DFT results

compound & symmetry & case & functional & remark & result \\
\hline
o-hafnium oxide & Pca2$_1$ & pair made of hafnium-site aluminum and an interstitial hydrogen atom (Al$_{\mathrm{Hf}}$–H$_{\mathrm{i}}$), charge -1, spin 1/2, about C1 symmetry, nucleus: O with 1 H at 0.98 Å, 1 Al at 1.95 Å and 2 Hf at 2.37 to 2.40 Å, 2.37 Å from the atom with the most spin & r²SCAN on HSE06 geometries & this charge is never the stable one; the electron may be partly the host's own; in a test radical the isotropic part was over 25% off the all-electron value & Fermi contact hyperfine coupling a$_{iso}$ of ¹⁷O -42.3 MHz; anisotropic part b of the ¹⁷O hyperfine interaction (A∥ = a$_{iso}$ + 2b) -1.33 MHz \\
H$_2$O$_2$ on GaN(0001), top Ga atoms three-quarters OH-terminated and one-quarter H$_2$O-terminated & - & intact molecule, surface coverage 0.95 nm^-2 & ωB97M-V//r²SCAN+rVV10 & not checked against measurements; the slab has an unscreened polarization field; the surface is metastable, as it has a lower form; at best metastable, as a reacted form is lower in r2SCAN+rVV10 & adsorbate binding energy E$_b$ (more negative = stronger binding) -0.71 eV \\
SnO2 & P42/mnm & rutile-type structure, in shear on (110) along [001], other stresses relaxed & HSE06 on r²SCAN geometries & the same calculation in r2SCAN missed its lab check & theoretical strength in shear τ$_{th}$ (estimated at the strain of the r²SCAN stress peak) 20.8 GPa \\
F on O's site in amorphous InGaZnO4 & - & at an O site originally bonded to Ga at 1.82 Å, Zn at 2.01 Å, In at 2.11 Å, Fermi level at the conduction band minimum, against ½F2 and ½O2 & HISS & a learned potential made the glass; not checked against measurements; one site in one model; includes a lasting rearrangement of the glass & energy of formation for charge state +1 -0.49 eV \\